Zr$_{5}$P$_{2}$S$_{4}$ (R$\bar{3}$m), As at the P position ($\mathrm{As_{P}}$), on 1 of 6 sublattice sites / HSE06+D3(BJ) (remark: doubtful: it includes the strain energy of another functional's geometry) / substitution energy E$_{sub}$ 0.80 eV
ZnN$_{4}$H$_{8}$Cl$_{2}$ (C2/m), Br at the Cl position ($\mathrm{Br_{Cl}}$), on 1 of 6 sublattice sites / SevenNet-l3i5 (machine-learned potential) / substitution energy E$_{sub}$ 0.32 eV
L12 Ni$_{3}$Fe, Pb at the Ni position ($\mathrm{Pb_{Ni}}$), on 1 of 24 sublattice sites / AM05 (remark: doubtful: it includes the strain energy of another functional's geometry) / substitution energy E$_{sub}$ 2.10 eV
β-ZrSi (Cmcm), In at the Si position ($\mathrm{In_{Si}}$), on 1 of 12 sublattice sites / LDA (remark: doubtful: it includes the strain energy of another functional's geometry) / substitution energy E$_{sub}$ 1.82 eV
Y$_{6}$AsN$_{2}$S$_{2}$ (C2/m), Sc at the Y position ($\mathrm{Sc_{Y}}$) (site 1 of 2), on 1 of 24 sublattice sites / r2SCAN+D3(BJ)-ATM (remark: doubtful: it includes the strain energy of another functional's geometry) / substitution energy E$_{sub}$ 0.30 eV
scheelite-type ZrSiO$_{4}$, Br at the O position ($\mathrm{Br_{O}}$), on 1 of 16 sublattice sites / AM05 (remark: doubtful: it includes the strain energy of another functional's geometry) / substitution energy E$_{sub}$ 7.54 eV
1T-SiTe$_{2}$ (P$\bar{3}$m1), Bi at the Te position ($\mathrm{Bi_{Te}}$), on 1 of 36 sublattice sites / HSE06+D3(BJ) (remark: doubtful: it includes the strain energy of another functional's geometry) / substitution energy E$_{sub}$ 0.71 eV
4H-SiC, Sn at the C position ($\mathrm{Sn_{C}}$) (site 2 of 2), on 1 of 36 sublattice sites / PBEsol (remark: doubtful: the cell isn't fully relaxed) / substitution energy E$_{sub}$ 7.63 eV
Hf2GeSb (P63/mmc), Bi substituting for Ge, 1 in 8 / PET-OMAD-S (machine-learned potential) / substitution energy E$_{sub}$ 1.80 eV
intermetallic BaPdAg (P$\bar{6}$m2), Cd at the Ag position ($\mathrm{Cd_{Ag}}$), on 1 of 12 sublattice sites / PET-OMAD-S (machine-learned potential) / substitution energy E$_{sub}$ -0.45 eV
intermetallic Mo$_{3}$Al$_{8}$ (C2/m), Ag at the Al position ($\mathrm{Ag_{Al}}$) (site 4 of 4), on 1 of 24 sublattice sites / r2SCAN / substitution energy E$_{sub}$ 2.15 eV
Cu$_{2}$ZnSnO$_{4}$ (copper zinc tin oxide) (Pmm2), Al at the Zn position ($\mathrm{Al_{Zn}}$), on 1 of 4 sublattice sites / r2SCAN+D3(BJ) (remark: doubtful) / substitution energy E$_{sub}$ -3.07 eV
Ca$_{2}$Ni$_{4}$AlSi$_{3}$ (calcium nickel aluminum silicide) (C222), Pb at the Si position ($\mathrm{Pb_{Si}}$) (4-fold site), on 1 of 9 sublattice sites / PET-OMAD-S (machine-learned potential) / substitution energy E$_{sub}$ 1.54 eV
ZrTiPd$_{2}$Cu$_{2}$In$_{2}$ (P$\bar{4}$m2), Cd at the In position ($\mathrm{Cd_{In}}$) (14-fold site), on 1 of 8 sublattice sites / HSE06 (remark: doubtful: it includes the strain energy of another functional's geometry) / substitution energy E$_{sub}$ 0.75 eV
In$_{2}$PbBr$_{6}$ (indium lead bromide) (R3), Hg at the In position ($\mathrm{Hg_{In}}$) (site 1 of 2), on 1 of 8 sublattice sites / LDA (remark: doubtful: it includes the strain energy of another functional's geometry) / substitution energy E$_{sub}$ 1.74 eV
SbTe (P-3m1), Re substituting for Sb (site 2 of 3), 1 in 18 / optPBE-vdW / substitution energy E$_{sub}$ 1.85 eV
intermetallic MgWRh$_{6}$ (P4/mmm), Ca at the Mg position ($\mathrm{Ca_{Mg}}$), on 1 of 4 sublattice sites / r2SCAN / substitution energy E$_{sub}$ 0.73 eV
Ba$_{3}$ZrRu$_{2}$O$_{9}$ (barium zirconium ruthenium oxide) (P6$_{3}$/mmc), Pb at the Ru position ($\mathrm{Pb_{Ru}}$), on 1 of 4 sublattice sites / LDA (remark: doubtful: it includes the strain energy of another functional's geometry) / substitution energy E$_{sub}$ 1.96 eV
intermetallic Y$_{2}$RuNiGa$_{4}$ (Amm2), Ta at the Y position ($\mathrm{Ta_{Y}}$) (next to 10 Ga and 3 Ni), on 1 of 8 sublattice sites / BEEF-vdW (remark: doubtful: it includes the strain energy of another functional's geometry) / substitution energy E$_{sub}$ 1.87 eV
Ti5Pt3Ni2Ge5 (C2), Ga substituting for Ge (site 1 of 3), 1 in 10 / HSE06 / substitution energy E$_{sub}$ 0.96 eV
delta′-NbN (P6$_{3}$/mmc), Al at the Nb position ($\mathrm{Al_{Nb}}$), on 1 of 18 sublattice sites / HSE06 / substitution energy E$_{sub}$ 2.31 eV
ordered InP$_{0.5}$As$_{0.5}$ (P3m1), Te at the P position ($\mathrm{Te_{P}}$) (site 3 of 4), on 1 of 12 sublattice sites / r2SCAN+D4 (remark: doubtful) / substitution energy E$_{sub}$ 0.79 eV
In$_{3}$Ga$_{5}$P$_{7}$As (Pmm2), Zn at the Ga position ($\mathrm{Zn_{Ga}}$) (site 4 of 5), on 1 of 10 sublattice sites / r2SCAN / substitution energy E$_{sub}$ 0.82 eV
In$_{3}$Se$_{2}$S (C2/m), I at the S position ($\mathrm{I_{S}}$), on 1 of 6 sublattice sites / r2SCAN+D3(BJ) / substitution energy E$_{sub}$ 1.09 eV